Within DFT (LDA), a neutral Ba vacancy (10-fold site) in Ba3GeO5 in I4/mcm (36-atom cell, from the pure elements) is found to have a defect formation enthalpy ΔHf of 7.8 eV. Within SevenNet-0 (machine-learned potential), the (10-11) facet of hexagonal-diamond Ge (H-terminated 7.7 Å slab) is found to have a surface formation energy with respect to the bulk and H2 molecules of 0.148 J m-2. Within DFT (LDA), a nanosheet of AlOCl in Pmmn (2 monolayers) is found to have a calculated minimum direct energy gap of 5.972 eV. AlScGaInO6 in R3 was studied in DFT (PBE), where its mh* (harmonic average over directions) equals 1.645 m_0.